First-principles data

Within r2SCAN, an In atom (bonded to 6 O; 3.99 Å from the defect) at an O vacancy (charge +2; the missing O was bonded to 3 In; nearest metals In at 2.2 Å, In at 2.3 Å, In at 2.5 Å, In at 3.4 Å and In at 3.4 Å) in amorphous indium gallium oxide with an atomic In:Ga ratio of 2:1 (remark: such values missed their lab check, which had only other elements; a learned potential made the glass) is found to have a C_Q (e²qQ/h) of ¹¹⁵In of -200 MHz and an asymmetry η_Q of the quadrupole coupling tensor of 0.62.

Within LAK on r2SCAN geometries, an In atom (bonded to 6 O; 2.82 Å from the defect) at interstitial H (charge -1; as a hydroxyl; nearest metals Zn at 2.2 Å, In at 2.3 Å, In at 2.6 Å, In at 2.8 Å and In at 3.4 Å) in amorphous indium zinc oxide with an atomic In:Zn ratio of 5:1 (remark: such values missed their lab check, which had only other elements; a learned potential made the glass; it may ionize in a larger cell; metals trap two of the electrons, and in HSE06 such forms are almost never as stable as charge +1) is found to have a C_Q (e²qQ/h) of ¹¹⁵In of -213 MHz.